Formula; Symmetry; Case; Theory; Remark; Result
hexagonal lanthanum sesquioxide; -; -; r2SCAN; -; net spin moment 0.0 μ_B/atom
germanium–silicon with 50% silicon content, grown at 900 °C and doped with gallium to 10^19.85 atoms/cm³ and tin to 10^20 atoms/cm³; -; -; VASP (PBEsol with hybrid band edges); -; "log₁₀(p/cm⁻³) 19.85; acceptor energy level 0.0256 eV; dopant supersaturation -0.188 eV"
Cu2O, doped with 10^16 cm⁻³ N, grown at 875 °C with anion share 0.95 and 10^0 bar of hydrogen, annealed at 875 °C; -; -; VASP (PBEsol); "hydrogen from H2 or its compound with the anion, whichever gives it the lower chemical potential; in holes, at the solubility limit"; log₁₀(doping limit/cm⁻³) 20.61
tetragonal CsCeTe₄; P4/nbm, no. 125; U: 5, valence: 3; r2SCAN+U, with Ce³⁺ and U = 5 eV; -; "highest filled 4f level in r2SCAN+U -3.4 eV; lowest-lying empty 4f level position calculated with r2SCAN + Hubbard U 2.6 eV"
Pd3TlH; Pm-3m; -; r2SCAN; -; "crystal density 12.72 g cm⁻³; E_compound − E_competing phases -36 meV/atom; crystal binding energy relative to isolated atoms 3.63 eV per atom; N(E_F) 0.08 per eV per atom"
Ni4PbSn; I4/mmm; -; r2SCAN; -; "crystal density 9.91 g cm⁻³; crystal binding energy relative to isolated atoms 4.11 eV per atom; N(E_F) 0.691 per eV per atom"
tetragonal MgZnS₂; I4̄2d, no. 122; Mg-site Li; the study of a defect (r2SCAN, against HSE06's band edges, with one trapped carrier's self-interaction removed); -; energy of formation of the defect with the Fermi energy at the gap centre, in the growth limit that favours it -0.02 eV
Li2HfBr6; P-31m; -; r2SCAN+rVV10; -; "crystal density 4.86 g cm⁻³; crystal binding energy relative to isolated atoms 3.71 eV per atom"
tetragonal LaRh₂Ge₂; I4/mmm, no. 139; -; r2SCAN; -; "crystal density 8.70 g cm⁻³; E_compound − E_competing phases -49 meV/atom; crystal binding energy relative to isolated atoms 5.47 eV per atom; N(E_F) 0.49 per eV per atom"
cubic RaPd₂; Fd3̄m, no. 227; -; PBE; -; "crystal density 10.52 g cm⁻³; crystal binding energy relative to isolated atoms 3.39 eV per atom; N(E_F) 0.27 per eV per atom"
orthorhombic RhPtGe₂(101); Pmn2₁, no. 31; -; RPBE; -; "DFT (RPBE) adsorption energy for C* 3.53 eV; CH₃ adsorption energy using the revised PBE functional of Hammer, Hansen and Nørskov 0.28 eV; ΔE_C* − ΔE_CH₃* from RPBE 3.25 eV"
singly negative NV centre with back-site tin in zinc-blende SiC subjected to a lattice strain of (0, +2, −2) percent; -; -; our DFT code (PBE, 216 sites); -; "axial ZFS parameter 860.2 MHz; isotropic hyperfine coupling of ¹³C at C1 70.2 MHz; carbon-13 dipolar hyperfine constant b at the C1 site 22.9 MHz"
trigonal CaGeCl₆(0001); P312, no. 149; -; r2SCAN+rVV10; -; "ionization energy (IE) calculated with a semilocal XC functional 8.11 eV; depth of the conduction band minimum below the vacuum level in semilocal DFT 5.28 eV"
trigonal CaCeUO₆; P3m1, no. 156; -; r2SCAN+U; -; average volume per atom 13 A^3/atom
B(OMe)(NMe2)2, 400 °C; -; -; B3LYP-D3(BJ) saddle energies with OrbMol vibrations in transition-state theory and a hole-coating simulation; -; "log10 of the exposure required for full coverage of the hole, in Pa·s 5.10; base-10 logarithm of the coverage fraction on the slower surface -3.50"
HS–Si–Si(CH₂)–CH₃ dimer structure (applied strain: +2%); -; -; r2SCAN ΔSCF with a full core hole; -; 2p core-level shift (CLS) of the right-hand silicon atom 0.32 eV